First-principles data

With HSE06 on r2SCAN geometries, we obtain for an O atom (bonded to 1 In and 2 Ga; to 2 In and 2 Ga without the defect; 3.15 Å from the defect) at an O vacancy (charge +2; the missing O was bonded to 2 In and 2 Zn; nearest metals Zn at 2.3 Å, In at 2.5 Å, Zn at 3.1 Å, Ga at 3.3 Å and In at 3.3 Å) in low-density a-InGaZnO₄ (ρ = 5.24 g/cm³) (remark: such values missed their lab check; a learned potential made the glass) an oxygen-17 quadrupolar coupling C_Q of 3.29 MHz.